Simulation summary

Within PBEsol on r²SCAN geometries, substitutional Ga on the Ta site in amorphous Ta39Al14N47 (site-averaged) (remark: not checked against measurements; a learned potential made the glass) is found to have a substitution energy (against bulk Ga and bulk Ta) of 2.31 eV.

Within RPBE on rescaled rev-vdW-DF2 geometries, one Pd atom replacing an Co atom in the topmost plane of the spin-polarized, ferromagnetic Co(0001) surface (remark: the same calculation in rev-vdW-DF2 missed its lab check on pure metals) is found to have a substitution energy (Pd taken from solid Pd, Co returned to ferromagnetic solid Co) of -0.30 eV and a segregation energy (from the like site 4.0 Å deep, negative if this site is favored) of -0.63 eV.

substitutional Si on the Ni site in amorphous Ni50Zr50 (site-averaged) was studied in DFT (r2SCAN) (remark: not checked against measurements; a learned potential made the glass; only 2 sites gave a value), where its substitution energy (against bulk Si and bulk Ni) equals -0.73 eV.

Within r²SCAN+rVV10 on rescaled rev-vdW-DF2 geometries, S in place of one Ti atom 0.2 Å below the Si/Ti-terminated Ti5Si3(0001) surface (S relaxes off the site) (remark: the same calculation in rev-vdW-DF2 missed its lab check on pure metals; the slab may have a lower magnetic state) is found to have a substitution energy (S taken from gaseous H2S minus H2, Ti returned to solid Ti) of -1.02 eV and a segregation energy (from the like site 5.1 Å deep, negative if this site is favored) of -1.44 eV.